CuRuTa2 in Cmmm was studied in LDA, where its ΔEf equals -0.1 eV/atom.
Within r2SCAN, Co2FePd in P4mm (remark: doubtful: it relaxed to a cell whose proportions differ from the given one's by over 8%) is found to have a ΔEf of 0.0 eV/atom.
Within r2SCAN+rVV10, Th3S3H3IBr2 in Cm is found to have a ΔEf of -1.8 eV/atom.
Within HSE06, MoNbPd in P4/nmm is found to have a ΔEf of -0.3 eV/atom.
N2ScY in P3m1 was studied in optB88-vdW (remark: doubtful: it includes the strain energy of another functional's geometry), where its ΔEf equals -2.0 eV/atom.
Within PBEsol, S3SeSr4 in Pm-3m is found to have a ΔEf of -2.1 eV/atom.
Sc2ZrSe4 in Cmmm was studied in MS1, where its ΔEf equals -1.6 eV/atom.
GaSeF in C2/m was studied in HSE06+D3(BJ), where its ΔEf equals -1.5 eV/atom.
ISSc in R-3m was studied in r2SCAN+D3(BJ), where its ΔEf equals -1.9 eV/atom.
Within SG4, PtRuZnZr in Pmmm is found to have a ΔEf of -0.6 eV/atom.
S2SnSr in P4/mmm was studied in HSE06, where its ΔEf equals -1.3 eV/atom.
MoNi4 in I4/m was studied in r2SCAN+rVV10, where its ΔEf equals 0.0 eV/atom.
BaMgTl3 in I-4m2 was studied in MACE-MPA-0 (machine-learned potential), where its ΔEf equals -0.2 eV/atom.
Within r2SCAN, Hg3Se7Zn4 in R3 is found to have a ΔEf of -0.6 eV/atom.
B2BrI5 in Pm was studied in r2SCAN+rVV10 (remark: doubtful: it includes the strain energy of another functional's geometry), where its ΔEf equals -0.4 eV/atom.
CdI2Mg in P6_3/mmc was studied in PET-OMAD-S (machine-learned potential), where its ΔEf equals -0.7 eV/atom.
Cu4MgTa in F-43m was studied in PBEsol, where its ΔEf equals 0.1 eV/atom.
Within LDA, NaPtPS2O2 in Ima2 (remark: doubtful: it includes the strain energy of another functional's geometry) is found to have a ΔEf of -1.2 eV/atom.
As3Mg2PPbSi in P1 was studied in LDA (remark: doubtful: it includes the strain energy of another functional's geometry), where its ΔEf equals -0.2 eV/atom.
Within MACE-MPA-0 (machine-learned potential), Be3Mn3Se4Te2 in P3m1 (remark: not the ground state) is found to have a ΔEf of -0.4 eV/atom.
Within r2SCAN+SOC, Al2BaSiSn in P3m1 is found to have a ΔEf of -0.3 eV/atom.
Zr2V2W3 in R-3m was studied in SevenNet-0 (machine-learned potential), where its ΔEf equals 0.0 eV/atom.
CuLiO4Sr2 in P4/mmm was studied in MS-PBEl, where its ΔEf equals -1.9 eV/atom.
Ba2InSr in P4mm was studied in PET-OMAD-S (machine-learned potential), where its ΔEf equals -0.2 eV/atom.
Ge2PbSi in Pmm2 was studied in HSE06, where its ΔEf equals 0.2 eV/atom.
As4GeHg2Si in I-4 was studied in AM05, where its ΔEf equals 0.0 eV/atom.
Within LDA, C2MoSc in P6_3/mmc (remark: doubtful: it includes the strain energy of another functional's geometry) is found to have a ΔEf of -0.5 eV/atom.
Within r2SCAN, Ru5Si4Ti in P4/mmm is found to have a ΔEf of -0.7 eV/atom.
Within HSE06, In4Rh3 in Cmmm (remark: doubtful: it includes the strain energy of another functional's geometry) is found to have a ΔEf of -0.6 eV/atom.
PSiW2 in P4mm was studied in r2SCAN, where its ΔEf equals -0.3 eV/atom.
Within SCAN, YScPd2 in Fm-3m is found to have a ΔEf of -1.0 eV/atom.
Within r2SCAN+D3(BJ)-ATM, BaBiO6P in P312 is found to have a ΔEf of -2.0 eV/atom.